Computed values

At the r2SCAN with spin-orbit coupling, by independent particles and with the shift to HSE06's gap level, trigonal Ga4Ge2As4H5BrCl4 (space group P3m1) (gap: HSE06, wavelength: 589, thickness: 500) (remark: rough) shows an optical absorption coefficient at 589 nm including spin-orbit coupling of 1.61 per μm.